Simulation summary

According to DFT-r2SCAN, LaY₃Rh₄ intermetallic in Cm has a mean interatomic distance between lanthanum and its 7 nearest neighbouring atoms of 2.992 Å and a mean interatomic distance between yttrium and its 7 nearest neighbouring atoms of 2.962 Å.